Simulation summary

(110)-oriented Hf₃Au₅ surface (space group P4/mmm), film thickness 9.9 Å
functional: LDA
remark: doubtful: it includes the strain energy of another functional's geometry
surface energy per unit area: 1.88 J/m²

(100)-oriented CaMgTaN₃ surface (space group P2₁/m), film thickness 11.5 Å
functional: HSE06
surface energy per unit area: 2.12 J/m²

(100)-oriented BaEu₂NiO₅ surface (space group Immm), film thickness 3.8 Å
functional: r²SCAN
remark: doubtful: the cell isn't fully relaxed
surface energy per unit area: 1.06 J/m²

Cs2TaBr6 (space group P-3m1), (0001) surface, 18.8 Å film
functional: WC
surface energy per unit area: 0.05 J/m²

AgCu (space group P4/nmm), (100) surface, 4.3 Å film
functional: PBEsol
surface energy per unit area: 1.46 J/m²

(112̄0)-oriented K₄HgP₂ surface (space group R3̄m), film thickness 5.6 Å
functional: WC
remark: doubtful: it includes the strain energy of another functional's geometry
surface energy per unit area: 0.31 J/m²

(112̄0)-oriented Pb₅Se₂Te₃ surface (space group R3̄m), film thickness 4.5 Å
functional: PET-MAD-S 1.6 (machine-learned potential)
surface energy per unit area: 0.22 J/m²

(112̄0)-oriented Ni₂Ga₂Al surface (space group P3̄m1), film thickness 4.0 Å
functional: HISS+SOC
remark: doubtful: it includes the strain energy of another functional's geometry
surface energy per unit area: 1.69 J/m²

(010)-oriented Mg₅Rh₆Si surface (space group Cmmm), film thickness 12.9 Å
functional: r²SCAN
surface energy per unit area: 1.65 J/m²

(100)-oriented Rh₃Ni surface (space group I4/mmm), film thickness 3.7 Å
functional: PET-OMat-S (machine-learned potential)
surface energy per unit area: 2.30 J/m²

(010)-oriented Pb₃TeO₄I₂ surface (space group Amm2), film thickness 11.4 Å
functional: PBEsol
surface energy per unit area: 0.48 J/m²

(0001)-oriented RhPt₂Al₄ surface (space group R3̄m), film thickness 13.7 Å
functional: HSE06
remark: doubtful: it includes the strain energy of another functional's geometry
surface energy per unit area: 1.56 J/m²

(110)-oriented ZrPtPdIn surface (space group F4̄3m), film thickness 9.3 Å
functional: HSE12+SOC
remark: doubtful: it includes the strain energy of another functional's geometry
surface energy per unit area: 1.47 J/m²

(001)-oriented layered perovskite dipotassium tetrafluorozincate surface, film thickness 13.0 Å
functional: HISS
remark: doubtful: it includes the strain energy of another functional's geometry
surface energy per unit area: 0.21 J/m²

(010)-oriented ScAsTe surface (space group Pnma), film thickness 7.8 Å
functional: MACE-MPA-0 (machine-learned potential)
surface energy per unit area: 0.67 J/m²

(112̄0)-oriented 211 MAX phase Ta₂AlC surface, film thickness 6.1 Å
functional: r²SCAN
surface energy per unit area: 2.93 J/m²